First-principles data

compound	system	method	remark	CB offset of ZrSe2 measured from the polar layer's CB edge [eV]	vacuum-aligned CBM of ZrSe2 (vacuum reference below the polar layer) [eV]
monolayer ZrSe2 on a polar monolayer of CuBiP2Se6	√3×√3 on 1×1 cells, rotated by 30°, the polar layer strained to fit, the polar layer's dipole towards ZrSe2, which lies on its side with the Cu	optB86b-vdW	not checked against measurements	-0.839	-5.472